First-principles data

formula & space group & theory & remark & formation energy referenced to the P6̄2m phases of Zr₃Cu₄Pb₂ and Zr₃Au₄Pb₂ [meV atom⁻¹] \\
\hline
Zr₃CuAu₃Pb₂ & P6̄2m, hexagonal & optB88-vdW & doubtful: the cell and its end members may not have kept one structure & 23.05 \\
Zr₃Cu₃AuPb₂ & P6̄2m, hexagonal & SevenNet-l3i5 (machine-learned potential) & doubtful: the cell and its end members may not have kept one structure & -40.14 \\